First-principles data

Formula, Space group, System, measured, Method, Remark, Result
face-centered cubic molybdenum, -, -, -, PBE+rVV10L, -, density of states within about 0.2 eV of the Fermi level 1.259 states/eV per atom; mean Fermi velocity 5.413 10⁵ m/s
Au3In2, P-3m1, -1% biaxial strain in the (0001) plane, -, r²SCAN, -, "density of states within about 0.2 eV of the Fermi level 0.264 states/eV per atom; mean in-plane stress, positive in tension -1.611 GPa"
MoReS4, -, "sheet, +2.4% biaxial strain in its plane", -, GGA-PBEsol, -, density of states within about 0.2 eV of the Fermi level 0.515 states/eV per atom
InTi2N MAX phase, -, -, -, GGA-PBE, doubtful, density of states within about 0.2 eV of the Fermi level 0.613 states/eV per atom
SrHg2PAs, No. 99, -, -, TPSS, doubtful, density of states within about 0.2 eV of the Fermi level 0.084 states/eV per atom
Na2TaNbAs4, C2/m, -, -, GGA-PBE, -, density of states within about 0.2 eV of the Fermi level 0.354 states/eV per atom
Ac2ZnSn, Fm-3m, -, -, GGA-PBEsol, -, density of states within about 0.2 eV of the Fermi level 0.874 states/eV per atom; mean Fermi velocity 3.774 10⁵ m/s
hexagonal close-packed nickel, -, -, "Ni (fcc, Fm-3m): ordered moment 0.6 μB (for Ni, 0 K, neutron diffraction)", PW91, -, density of states within about 0.2 eV of the Fermi level 2.067 states/eV per atom; spin polarisation near the Fermi level -83.19 %; largest spin moment on one atom 0.659 μB
FeAg, R-3m, -0.8% biaxial strain in the (10-10) plane, -, LDA, -, density of states within about 0.2 eV of the Fermi level 0.994 states/eV per atom; mean Fermi velocity 3.617 10⁵ m/s; spin polarisation near the Fermi level -68.18 %; largest spin moment on one atom 2.726 μB
MnPt2Al, No. 225, -, -, revPBE, -, density of states within about 0.2 eV of the Fermi level 0.484 states/eV per atom; mean Fermi velocity 6.676 10⁵ m/s; spin polarisation near the Fermi level -16.09 %; largest spin moment on one atom 3.694 μB
ordered GeS0.5Se1.5, No. 156, -, -, PBE+D3(BJ), -, density of states within about 0.2 eV of the Fermi level 0.214 states/eV per atom; shear modulus (Hill average) 20.31 GPa; Young's modulus (Hill average) 51.87 GPa; elastic constant C11 117.8 GPa; elastic constant C12 44.83 GPa; elastic constant C13 17.06 GPa
SrMgH4, No. 123, -, -, PBE+D4, -, density of states within about 0.2 eV of the Fermi level 0.053 states/eV per atom
AuIn3PAs3, No. 38, -, -, vdW-DF-cx, -, density of states within about 0.2 eV of the Fermi level 0.357 states/eV per atom
TaWMoN3, No. 146, -, -, r²SCAN, -, density of states within about 0.2 eV of the Fermi level 0.478 states/eV per atom
CdGePAs, R3m, at 2 GPa, -, PBE+D3(BJ), -, density of states within about 0.2 eV of the Fermi level 0.186 states/eV per atom; mean Fermi velocity 3.948 10⁵ m/s
ordered NiSe0.5Te0.5, -, isolated sheet, -, RPBE, -, density of states within about 0.2 eV of the Fermi level 1.361 states/eV per atom
rhenium ditelluride, -, isolated sheet, -, GGA-PBE, -, density of states within about 0.2 eV of the Fermi level 0.678 states/eV per atom
ordered Al2Se1.5Te1.5, No. 10, +0.5% (001) biaxial strain, -, PBE+D3(BJ), -, "density of states within about 0.2 eV of the Fermi level 0.188 states/eV per atom; energy relative to the unstrained cell 0.439 meV/atom; mean in-plane stress, positive in tension 0.648 GPa"
cobalt monosilicide, No. 194, NiAs-type input structure, -, GGA-PBE, -, density of states within about 0.2 eV of the Fermi level 0.523 states/eV per atom; mean Fermi velocity 5.195 10⁵ m/s; energy relative to the P213 structure 238.1 meV/atom
HfTaC2, No. 166, -, -, GGA-PBEsol, -, density of states within about 0.2 eV of the Fermi level 0.280 states/eV per atom; mean Fermi velocity 7.496 10⁵ m/s
antifluorite magnesium plumbide, -, -0.75% (001) biaxial strain, -, GGA-PBE, "doubtful: the k-mesh, or the interpolation on it, may be too coarse", density of states within about 0.2 eV of the Fermi level 0.110 states/eV per atom
TaMo, No. 65, -, -, r²SCAN, -, density of states within about 0.2 eV of the Fermi level 0.687 states/eV per atom; mean Fermi velocity 6.810 10⁵ m/s; shear modulus (Hill average) 74.88 GPa; Young's modulus (Hill average) 203.1 GPa; Poisson's ratio (Hill average) 0.356; longitudinal speed of sound in a polycrystal 4.928 km/s
zirconium monochloride, -, "isolated sheet, +0.8% in-plane biaxial strain", -, GGA-PBE, doubtful, density of states within about 0.2 eV of the Fermi level 0.229 states/eV per atom
Cu3F2Br4, No. 139, -, -, GGA-PBE, -, density of states within about 0.2 eV of the Fermi level 0.664 states/eV per atom
AuZn, No. 194, -, -, PBE+SOC, -, density of states within about 0.2 eV of the Fermi level 0.253 states/eV per atom
Rh3Co7, P3m1, "+2% biaxial strain in the (0001) plane, other dimensions held", -, GGA-PBEsol, -, "density of states within about 0.2 eV of the Fermi level 1.121 states/eV per atom; spin polarisation near the Fermi level -24.28 %; largest spin moment on one atom 1.803 μB; mean in-plane stress, positive in tension 10.92 GPa"
TiCoNi2Al2, No. 38, at p = 12 GPa, -, MS2, -, density of states within about 0.2 eV of the Fermi level 0.580 states/eV per atom
PdInSn2, No. 164, +2.4% (10-10) biaxial strain, -, revPBE, -, density of states within about 0.2 eV of the Fermi level 0.397 states/eV per atom; mean Fermi velocity 7.767 10⁵ m/s
NiFe2, No. 225, -, -, r²SCAN, -, density of states within about 0.2 eV of the Fermi level 0.764 states/eV per atom; mean Fermi velocity 3.437 10⁵ m/s; spin polarisation near the Fermi level -67.67 %; largest spin moment on one atom 3.083 μB
Sc2Ni2Sn, No. 127, -, -, r²SCAN, -, density of states within about 0.2 eV of the Fermi level 0.608 states/eV per atom
body-centered cubic magnesium, -, -, -, r²SCAN, -, density of states within about 0.2 eV of the Fermi level 0.386 states/eV per atom; mean Fermi velocity 11.44 10⁵ m/s; elastic constant C11 39.31 GPa; elastic constant C12 39.51 GPa; elastic constant C44 35.96 GPa
Y2FeAlO6, No. 123, -, -, GGA-PBE, -, density of states within about 0.2 eV of the Fermi level 0.250 states/eV per atom; spin polarisation near the Fermi level -59.30 %